Within r2SCAN on HSE06 geometries, the B_Si-Fe_i complex in silicon (charge +1, spin 2, about Cs symmetry, nucleus: Si with 4 Si at 2.37 to 2.45 Å and 1 Fe at 2.49 Å, 2.49 Å from the atom with the most spin) (remark: the isotropic part lacks core polarization) is found to have a Si-29 contact hyperfine constant of -8.91 MHz and an axial spin-dipolar term b of the ²⁹Si A-tensor (A∥ = a_iso + 2b) of -1.29 MHz.